According to HSE06 on r2SCAN geometries, an O atom (bonded to 2 In, 1 Ga and 1 Zn; to 1 In, 1 Ga and 1 Zn without the defect; 3.52 Å from the defect) at an O vacancy holding two H (charge +2; as one H on metal and a hydroxyl; the missing O was bonded to 1 In, 1 Ga and 1 Zn; nearest metals In at 2.0 Å, Ga at 2.0 Å, Zn at 2.5 Å, Zn at 2.9 Å and Ga at 2.9 Å) in amorphous InGaZnO4 (cooled at 3 K/ps) (remark: such values missed their lab check; a learned potential made the glass) has a ¹⁷O C_Q of 1.86 MHz.